DFT results

r²SCAN+rVV10 run on As4 Se8 Si1 (F-43m) finished: volumetric mass density = 4.91 g cm⁻³, decomposition energy ΔE_d (compound minus competing phases) = 49 meV atom⁻¹, atomisation energy per atom = 3.15 eV/atom
r²SCAN+rVV10 run on BaPd2As2 (P4/mmm) finished: volumetric mass density = 7.62 g cm⁻³, decomposition energy ΔE_d (compound minus competing phases) = 12 meV atom⁻¹, atomisation energy per atom = 4.30 eV/atom, density of states at the Fermi energy = 0.28 per eV per atom
r²SCAN run on Co4 Mn1 Ti3 (Im-3m) finished: volumetric mass density = 7.02 g cm⁻³, decomposition energy ΔE_d (compound minus competing phases) = 24 meV atom⁻¹, atomisation energy per atom = 4.91 eV/atom, density of states at the Fermi energy = 0.61 per eV per atom
r²SCAN run on Al9 Co2 (P21/c) finished: volumetric mass density = 3.71 g cm⁻³, decomposition energy ΔE_d (compound minus competing phases) = -17 meV atom⁻¹, atomisation energy per atom = 4.08 eV/atom, density of states at the Fermi energy = 0.23 per eV per atom; vs experimental value: density = 3.572 g/cm³ (X-ray), cohesive energy = 3.88 eV per atom (derived from measured elemental cohesive energies and formation heat)
r²SCAN+U run on Al1 Mn1 O5 Sb1 (Pbam) finished: volumetric mass density = 5.41 g cm⁻³, decomposition energy ΔE_d (compound minus competing phases) = 202 meV atom⁻¹
r²SCAN run on Mo1 Sc2 (I4/mmm) finished: volumetric mass density = 4.90 g cm⁻³, atomisation energy per atom = 4.36 eV/atom, density of states at the Fermi energy = 1.259 per eV per atom
r²SCAN run on Al3 Tc4 (I4/mmm) finished: volumetric mass density = 8.05 g cm⁻³, decomposition energy ΔE_d (compound minus competing phases) = 30 meV atom⁻¹, atomisation energy per atom = 5.57 eV/atom, density of states at the Fermi energy = 0.37 per eV per atom
r²SCAN+rVV10 run on Ba3 Mg1 Tl1 (Cmcm) finished: volumetric mass density = 4.87 g cm⁻³, decomposition energy ΔE_d (compound minus competing phases) = 23 meV atom⁻¹, atomisation energy per atom = 2.43 eV/atom, density of states at the Fermi energy = 0.65 per eV per atom
r²SCAN+rVV10 run on Al1 Se3 Y1 (R3m) finished: volumetric mass density = 4.44 g cm⁻³, decomposition energy ΔE_d (compound minus competing phases) = 62 meV atom⁻¹, atomisation energy per atom = 4.77 eV/atom
HSE06 run on ordered Mg0.125Zn0.875O (Cm) finished: volumetric mass density = 5.31 g cm⁻³, decomposition energy ΔE_d (compound minus competing phases) = 9 meV atom⁻¹
r²SCAN+rVV10 run on CdZnSeS (R3m) finished: volumetric mass density = 5.06 g cm⁻³, decomposition energy ΔE_d (compound minus competing phases) = 38 meV atom⁻¹, atomisation energy per atom = 3.01 eV/atom
r²SCAN run on Ba1 O1 Te1 Zn1 (Cmcm) finished: volumetric mass density = 6.08 g cm⁻³, decomposition energy ΔE_d (compound minus competing phases) = 92 meV atom⁻¹, atomisation energy per atom = 3.94 eV/atom